Compound & Symmetry & System & Theory & Remark & Vacuum work function [eV] \\
\hline
TaPt$_{2}$ & - & (001)-oriented film, ~8 Å thick ({11-20} of the parent hexagonal lattice) & HSE06 hybrid DFT & doubtful: this k-mesh is coarse for a metal & 3.94 \\
TiMo$_{2}$ & #164 & (10$\bar{1}$1)-oriented surface, film thickness 8.9 Å & MS-B86bl & - & 3.72 \\